At the r2SCAN+rVV10 level, a surface Hf atom (bonded to 6 O, and to N of the adsorbate; 1.6 Å below the adsorbate-free surface's top heavy atom) beside intact adsorbed imidazole on hydroxylated m-HfO2(-111) with terminal and bridging OH coverages of 2.3 and 2.3 nm⁻² (coverage 0.76 per nm²) shows a shortest bond length Hf-O of 2.05 Å, a longest bond length Hf-O of 2.24 Å and a bond length Hf-N (to the adsorbate) of 2.33 Å.